DFT results

1. amorphous In-Ga-Zn oxide (In:Ga:Zn = 5:1:3), In atom (bonded to 5 O; to 4 O without the defect; 3.47 Å from the defect) at an O vacancy (charge +2; the missing O was bonded to 1 Ga and 2 Zn; nearest metals Zn at 2.4 Å, Ga at 2.5 Å, Zn at 2.7 Å, Zn at 3.0 Å and Zn at 3.4 Å): HSE06 on r²SCAN geometries (remark: such values missed their lab check, which had only other elements; a learned potential made the glass; includes a lasting rearrangement of the glass; the sign means little, as η is near 1) quadrupole coupling constant C_Q of ¹¹⁵In -271 MHz
2. aluminum- and gadolinium-doped Pca2_1 HfO2 with the two dopants on 3.12% and 3.12% of the cation sites respectively and 1.56% of the O sites vacant for charge compensation, fully relaxed, one Hf30AlGdO63 SQS, lowest unconstrained polarization switching pathway found for 32 f.u.: DFT-r2SCAN (remark: not checked against measurements) transition-state energy for polarization switching, relative to the initial polar state 42.4 meV per formula unit
3. HfSiO4 (hafnium silicate) [I4_1/amd, No. 141], N_O–P_Si pair, charge -2, Cs symmetry, atom: the defect's P, with 1 N, 2 O and 1 Si as neighbours: DFT-r2SCAN largest wavenumber from the one-atom partial Hessian (rest of the lattice frozen) 753 cm⁻¹, middle principal Einstein frequency of the atom with the rest of the lattice held fixed 554 cm⁻¹, ν̃_E (softest axis, all other atoms fixed) 522 cm⁻¹
4. Er-doped polar orthorhombic Hf0.5Zr0.5O2 (Pca2₁) with Er on 6.25% of cation sites and charge-compensating vacancies on 1.56% of O sites, (111) film, equibiaxial strain -2%, one SQS realization, cell contents Hf15Zr15Er2O63: DFT-PBEsol (remark: not checked against measurements) direction-averaged clamped-strain static permittivity 23.2, ε_zz^S (static, z along the film normal) 23.9, ε_∞ (mean) 5.26, static dielectric tensor component ε_11 at fixed strain, with 1 along the long axis a 20.0, ε_22^S (static) 24.5, static dielectric constant along the polar c axis at fixed strain 25.0
5. one Hf atom on free-standing monolayer 1H-WS2 with two neighbouring S vacancies in the upper face: rev-vdW-DF2 on r²SCAN+rVV10 geometries (remark: not checked against measurements; from below, a trap on the path costs more to leave) E_a for penetration of the sheet from above, from the landing site 4.53 eV, permeation barrier through the sheet from the lower side, relative to the adsorption site where the atom lands 0.95 eV
6. 4H-silicon carbide, C_i–O_i pair, 4H polytype, charge +1, spin 1/2, about Cs symmetry, nucleus: C with 4 Si at 1.79 to 1.91 Å, 2.85 Å from the atom with the most spin, mean of 2 alike: PBEsol on HSE06 geometries carbon-13 contact hyperfine coupling 25.0 MHz, b(¹³C) (where A∥ = a + 2b) 3.13 MHz, integrated spin magnetization in the atom's Voronoi volume 0.031 electrons
7. Ru(0001) + (2×2)-O_hcp at θ = 1/4, reaction Hf(NEtMe)4 → C12H31HfN4* + H* (by C-H scission, on the surface's metal atoms; Hf(NEtMe)4 = tetrakis(ethylmethylamido)hafnium), slab cell with a surface area of 1.01 nm²: r²SCAN+rVV10 (remark: not checked against measurements) energy of the adsorbed products relative to the separated reactants, with surface annealing -2.95 eV
8. Cu on the Sc site at the coincidence interface between Al3Sc(111) and N-terminated TiN(111), Γ = 1/0.87 atoms/nm², 1:4 interface supercell, twisted by 0°, TiN lattice strained -3.4% and -3.4%: RPBE (remark: the same calculation in r2SCAN missed its lab check; an idealized interface, with no sites tried inside the TiN; the conductor would break within itself first) Rice-Wang ΔW_sep per solute, solute retained on the cleaved Al3Sc surface (< 0 embrittling) 0.05 eV
9. melt-quenched amorphous InGaZnO4 (quench rate 270 K/ps), In atom (neighbours O at 2.05, 2.13, 2.14, 2.15 and 2.27 Å; nearest metal Ga at 2.99 Å; 3.97 Å from the defect) at an O vacancy holding one H (charge 0; as H on metal; the missing O was bonded to 2 In and 1 Zn; nearest metals In at 1.8 Å, In at 2.0 Å, In at 2.6 Å, Ga at 3.2 Å and Ga at 3.3 Å): LAK on r²SCAN geometries (remark: not checked against measurements; a learned potential made the glass; the isotropic part lacks core polarization; this form is never the stable one in HSE06) ¹¹⁵In hyperfine tensor average (A_xx + A_yy + A_zz)/3 423 MHz, smallest-magnitude principal value of the ¹¹⁵In hyperfine tensor 387 MHz, ¹¹⁵In A-tensor principal value (middle by absolute value) 389 MHz, strongest principal hyperfine coupling to the indium-115 nucleus 492 MHz
10. GaP [F-43m], slip by 1/6[11-2] on (111), in the glide set, under 2% tensile biaxial strain in the plane: DFT-r2SCAN (remark: not checked against measurements) γ_usf with in-plane atomic positions held fixed and relaxation along the plane normal 1317 mJ/m², fractional slip displacement at the energy maximum, relaxed only along the plane normal 0.5, peak restoring shear stress from the GSFE curve, normal-only relaxation 19.01 GPa, generalized stacking fault energy (GSFE) at the end of the slip path, relaxed only normal to the fault plane 62.5 mJ/m²
11. the gas-phase reaction InCl2(NHiPr) → InCl2 + NHiPr: a collision-limit estimate on PBE0-D3(BJ) (remark: not checked against measurements) log10 of an upper bound on the high-pressure rate constant in s⁻¹ at 200 °C -7.8, log10 of an upper bound on the high-pressure rate constant in s⁻¹ at 300 °C -3.0, log10 of an upper bound on the high-pressure rate constant in s⁻¹ at 400 °C 0.4
12. single Ga adatom on a free-standing pristine 1T-HfS2 monolayer: r²SCAN+rVV10 (remark: this method missed its lab check; may not be converged) ΔE_TS for atom permeation, referenced to the gas-phase atom 2.09 eV, transition-state energy for passing through the sheet, relative to bulk Ga 5.13 eV
13. aqueous [Ru(C5H7O2)(H2O)4]²⁺, octahedral, doublet, ligand bound by 2 carbonyl O; ligand, in any protonation state: acetylacetonate: B3LYP-D4/C-PCM with no outer waters O–H bond length for the most positively charged H 0.974 Å, ZPVE 565.1 kJ/mol, CN of Ru 6
14. TiO2 (anatase, 8 f.u.) with In on 2 of the Ti sites and Cl on 2 of the O sites, configuration: lowest energy found, stress: zero, space group: Cm, axes: ideal anatase with a ≤ b: DFT (LDA) (remark: the same calculation in PBEsol on the r2SCAN+rVV10 structure missed its lab check; the anatase cell is probably only metastable) high-frequency dielectric constant along a 5.25, high-frequency dielectric constant along b 4.74, optical dielectric constant along the c axis 5.09
15. gas-phase ligand-exchange reaction RuCl2(CO)3 + BH3 → RuHCl(CO)3 + BH2Cl: ωB97M-V//ωB97X-D3(BJ) Eckart transmission coefficient for the highest-energy transition state at 100 °C 1, Eckart transmission coefficient for the highest-energy transition state at 200 °C 1, Eckart transmission coefficient for the highest-energy transition state at 300 °C 1, Eckart transmission coefficient for the highest-energy transition state at 400 °C 1
16. intermediate of the gas-phase ligand exchange Ru(Me-amd)2(CO)2 + AlH3 → RuH(Me-amd)(CO)2 + AlH2(Me-amd), singlet, with both the old and the new bonds; Me-amd: N,N'-dimethylacetamidinate: ωB97X-D3(BJ) distance between the Ru and N atoms whose bond is broken in the reaction 2.16 Å, Mayer bond order (MBO) of the Ru–N bond cleaved during the reaction 0.40, distance between the Al and H atoms whose bond is broken in the reaction 1.73 Å, Mayer bond order (MBO) of the Al–H bond cleaved during the reaction 0.40, separation of the ruthenium and hydrogen atoms between which the reaction forms a bond 1.66 Å, Mayer bond order of the new Ru–H bond made by the reaction 0.54